| Formula | Case | Method | Remark | Result |
|---|---|---|---|---|
| gaseous Cu(acac)(PF3) | name: (acetylacetonato)(trifluorophosphine)copper | binary-encounter-Bethe (BEB) theory on G0W0 levels//ωB97X-D3(BJ) | not checked against measurements | ⟨σ_ion v⟩ for Maxwellian electrons at kT_e = 2 eV 6e-16 m³/s; ⟨σ_ion v⟩ for Maxwellian electrons at kT_e = 3 eV 4.3e-15 m³/s; ⟨σ_ion v⟩ for Maxwellian electrons at kT_e = 5 eV 2.7e-14 m³/s; ⟨σ_ion v⟩ for Maxwellian electrons at kT_e = 10 eV 1.5e-13 m³/s |
| gaseous Sb(NH2) | name: amidoantimony | binary-encounter-Bethe (BEB) theory on Hartree-Fock orbitals with an ωB97M-V threshold | this method missed its lab check; a ground state's spin is unsure | maximum total electron-impact ionization cross section 7.55 Å² |